LDA predicts that Sn3SSe5 (P3m1) (remark: doubtful: it includes the strain energy of another functional's geometry) has a formation energy of -0.36 eV per atom.
r2SCAN gives Sr3HfSn2S9 (Cmmm) a formation energy of -1.32 eV per atom.
r2SCAN+D3(BJ) predicts that Bi4Se3Te3 (P2/m) (remark: doubtful: it includes the strain energy of another functional's geometry) has a formation energy of -0.34 eV per atom.
LAK predicts that InP3 (R-3m) (remark: doubtful: it includes the strain energy of another functional's geometry) has a formation energy of -0.14 eV per atom.